{"formula": "h-BN", "sg": "P63/mmc", "lab value": "band gap = 6.4 eV (hexagonal, approximate)", "xc": "HSE06@PBE", "computed energy band gap [eV]": 4.8}